Simulation summary

| crystal | symmetry | theory | largest principal effective mass of holes [m0] | splitting between the top two valence bands at the VBM [eV] | smallest splitting between the lowest and next conduction bands near the conduction band minimum [eV] | minimum energy spacing between the highest and second-highest valence bands near the band edge [eV] | splitting between the spin-up and spin-down conduction band minima [eV] | abs(E<sub>v</sub>↑ − E<sub>v</sub>↓) [eV] |
|---|---|---|---|---|---|---|---|---|
| HgBe<sub>2</sub>F<sub>6</sub> | C2/c | r2SCAN+rVV10 | 12.22 | 0.08 | 1.48 | 0.00 | 0.00 | 0.00 |
| lithium hexafluoroplumbate(IV) (Li<sub>2</sub>PbF<sub>6</sub>) | P4<sub>2</sub>/mnm | r2SCAN+rVV10 | 4.32 | 0.26 | 0.55 | 0.06 | 0.00 | 0.00 |